Computed values

Within r2SCAN, SnAuPt₄CoCa [Pmmn, #59] is found to have an E_form of -0.4 eV/atom.